Calculated properties

Q: What does DFT (r2SCAN) give for a zirconium atom occupying a neptunium lattice site in Al$_{2}$Np [Fd$\bar{3}$m] (1-in-8 replacement)?
A: The DOS near E$_{F}$ (about ±0.4 eV) is 0.838 states/eV per atom, the spin polarization around the Fermi energy is 49.02 %, the total spin magnetic moment of the cell is 32.41 μB and the maximum spin magnetic moment on a single atom is 4.077 μB.